Computed values

According to PET-OMAD-S (machine-learned potential), BiCu3Se4 in C2/m has a min. optical phonon freq. at Γ (imag. as negative) of -39.38 cm-1.
At the PET-MAD-S 1.6 (machine-learned potential) level, GaCuYMg in F-43m shows a min. optical phonon freq. at Γ (imag. as negative) of 81.21 cm-1.
At the DFT-PBEsol level, LiRhS2 in P-3m1 shows a min. optical phonon freq. at Γ (imag. as negative) of 187.2 cm-1.
According to r2SCAN+D3(BJ), gallium niobate (GaNbO4) in Cmcm (with the lattice vectors of LuNbO4) has a min. optical phonon freq. at Γ (imag. as negative) of -179.4 cm-1, a mean electronic dielectric constant ε_∞ of 3.689 and a n_∞ (orientational average) of 1.921.